intermetallic Y3Ni2Ir7 (R-3m, rhombohedral) | r²SCAN | unscreened intraband plasma energy 3.07 eV | lowest of the three principal unscreened plasma energies 2.93 eV | lowest plasmon excitation energy 14.69 eV | plasmonic figure of merit −ε′/ε″ at 633 nm 0.24 | α_s (opaque sample) 34 % | VLT (10 nm film) 15 %
intermetallic Y2NiPt (Pmn21, orthorhombic) | r²SCAN | yttrium 4d density of states at the Fermi energy per eV per yttrium atom 0.79 | nickel 3d density of states at the Fermi energy per eV per nickel atom 0.30 | platinum 5d density of states at the Fermi energy per eV per platinum atom 0.12
strontium gold tin silicide (Sr3Au6Sn2Si) (P-3m1, trigonal) | r²SCAN | volume per atom 26 Å^3/atom
AgSbSBr2 (Cmcm, orthorhombic) | r²SCAN+rVV10 | V_zz at the Ag nucleus -9.87 ×10²¹ V/m² | EFG asymmetry (Ag) 0.37 | V_zz at the Sb nucleus 14.6 ×10²¹ V/m² | EFG asymmetry (Sb) 0.99 | Sb quadrupolar coupling constant C_Q (absolute value) 192 MHz | highest pure quadrupole resonance frequency of antimony 51.0 MHz
CHN5O2 (P21, monoclinic) | r²SCAN+rVV10 | m_e* along b 3.5 m_e | electron mass parallel to the a-axis 4.0 m_e
BiAlO3 (C2/c) | r²SCAN shifted to the HSE06 gap | refractive index for 589 nm light polarised parallel to the b-axis 2.39 | n_c(589 nm) 2.42 | refractive index along a* (λ = 589 nm) 2.43
intermetallic Ca3Au2In (P4/mmm, tetragonal) | r²SCAN | Au 5d PDOS per atom integrated over occupied states 9.8 | normalized first moment of the occupied Au 5d projected density of states about E_F -4.66 eV | In 5s PDOS per atom integrated over occupied states 1.5 | normalized first moment of the occupied In 5s projected density of states about E_F -5.05 eV | In 5p PDOS per atom integrated over occupied states 2.8 | normalized first moment of the occupied In 5p projected density of states about E_F -1.40 eV
intermetallic Li3Ir2Ga3 (R3m, rhombohedral) | r²SCAN | N(E_F) including spin-orbit coupling 0.30 per eV per atom
C9H6EuN3O7 (P-1) | r²SCAN+rVV10 | magnetic moment per atom 0.2 μB per atom
intermetallic Ta2Nb6W (P-1, triclinic) | r²SCAN | V_zz at the Ta nucleus 2.63 ×10²¹ V/m² | EFG asymmetry (Ta) 0.40 | Ta quadrupolar coupling constant C_Q (absolute value) 201 MHz | highest pure quadrupole resonance frequency of tantalum 42.4 MHz | V_zz at the W nucleus -8.08 ×10²¹ V/m² | EFG asymmetry (W) 0.24
intermetallic Nb3W4Cr (P4/mmm, tetragonal) | r²SCAN | volume per atom 16 Å^3/atom
intermetallic Ti5MoRh4 (P4/mmm, tetragonal) | r²SCAN | volume per atom 15 Å^3/atom
PrNdCu2O2S2 (P4mm, tetragonal) | r²SCAN | m* of holes parallel to the (001) plane 0.97 m_e | c-axis hole effective mass 5.6 m_e
thallium uranium telluride (Tl5UTe4) (C2/m, monoclinic) | r²SCAN+rVV10 | thallium 6s density of states at the Fermi energy per eV per thallium atom 0.010 | thallium 6p density of states at the Fermi energy per eV per thallium atom 0.15 | uranium 6d density of states at the Fermi energy per eV per uranium atom 0.080 | uranium 5f density of states at the Fermi energy per eV per uranium atom 0.64 | tellurium 5s density of states at the Fermi energy per eV per tellurium atom 0.017 | tellurium 5p density of states at the Fermi energy per eV per tellurium atom 0.056
cesium neodymium scandium telluride (Cs3Nd2ScTe6) (C2/m, monoclinic) | r²SCAN+rVV10 | volume per atom 39 Å^3/atom
europium tin sulfide (Eu2SnS4) (Pbam, orthorhombic) | r²SCAN+rVV10 | average Bader volume of Eu 19.4 Å3 | average Bader volume of Sn 16.3 Å3 | average Bader volume of S 28.0 Å3
CuZn2TeO6 (P21/c, monoclinic) | r²SCAN+U | Cu–O nearest-neighbor distance 1.87 angstrom | Te–O nearest-neighbor distance 1.91 angstrom | Zn–O nearest-neighbor distance 2.01 angstrom
barium dysprosium copper oxide (Ba2DyCu4O8) (Cmmm, orthorhombic) | r²SCAN | (ρλ)_max (worst transport axis) 708 ×10⁻¹⁶ Ω m²
cotunnite (lead chloride) | r²SCAN+rVV10 | elastic constant C11 48.2 GPa | elastic constant C12 28.5 GPa | elastic constant C13 18.9 GPa | elastic constant C22 51.4 GPa | elastic constant C23 26.6 GPa | elastic constant C33 53.8 GPa
titanium manganese selenide (Ti6MnSe2) (P-62m, hexagonal) | r²SCAN | reflectance at 450 nm 50 % | reflectance at 550 nm 55 % | reflectance at 633 nm 60 % | reflectance at 650 nm 60 %
zirconium zinc silicide (Zr5ZnSi3) (P63/mcm, hexagonal) | r²SCAN | formation energy -0.7 eV/atom
platinum copper silicide (PtCuSi) (F-43m, cubic) | r²SCAN | unscreened plasma frequency 8.63 eV | RMS Fermi velocity 10.2 ×10⁵ m/s | ρ_0 × λ 6.97 ×10⁻¹⁶ Ω m²
La4SnSbS2 (P2/m) | r²SCAN+rVV10 | theoretical band gap with SOC 0.00 eV
intermetallic Sr2CaAl (P4/mmm, tetragonal) | r²SCAN | N(E_F) 0.78 per eV per atom
Mg4NiAu2 (R-3m) | r²SCAN | elastic constant C11 126 GPa | elastic constant C12 62.4 GPa | elastic constant C13 51.6 GPa | elastic constant C33 121 GPa | elastic constant C44 35.3 GPa | elastic constant C14 -5.9 GPa
calcium magnesium bromide (Ca5MgBr12) (C2/m, monoclinic) | r²SCAN+rVV10 | volume per atom 31 Å^3/atom
lanthanum molybdenum oxide (La2MoO6) (C2/c, monoclinic) | r²SCAN | electron effective mass m_n* (density of states) 10 m_e | N_C (300 K) 8.1e+20 cm^-3 | energy offset of the second conduction band from the first 0.00 eV | hole effective mass m_h* 3.2 m_e | hole DOS mass m_dh 5.9 m_e | effective density of states in the valence band at 300 K 3.6e+20 cm^-3
CsVO3 (cesium metavanadate) (Pbcm, orthorhombic) | r²SCAN | V quadrupolar coupling constant C_Q (absolute value) 4.80 MHz | highest pure quadrupole resonance frequency of vanadium 0.960 MHz
scandium osmium carbide (Sc3OsC4) (Immm, orthorhombic) | r²SCAN (remark: metallic, and in good metals electrons carry most of the heat) | B/G ratio 1.60 | compressional wave velocity 7.45 km s⁻¹ | transverse sound velocity 4.36 km s⁻¹ | mean sound velocity v_m 4.83 km s⁻¹ | Debye temperature θ_D 637 K | theoretical minimum κ_L 1.8 W/m-K
ytterbium gallium germanide (YbGa4Ge2) (I4cm, tetragonal) | r²SCAN | CIE L* 83 | color coordinate a* 1 | color parameter b* 0.00 | CIE 1976 a,b chroma 1
intermetallic NiCu4Au2 (I4/mmm, tetragonal) | r²SCAN | V_zz at the Ni nucleus 0.47 ×10²¹ V/m² | EFG asymmetry (Ni) 0.00 | Ni quadrupolar coupling constant C_Q (absolute value) 1.85 MHz | highest pure quadrupole resonance frequency of nickel 0.926 MHz | V_zz at the Cu nucleus 2.63 ×10²¹ V/m² | EFG asymmetry (Cu) 0.30
ZrTi2Fe3 (P4/mmm) | r²SCAN | CIE L* 76 | color coordinate a* 1 | color parameter b* 1 | CIE 1976 a,b chroma 2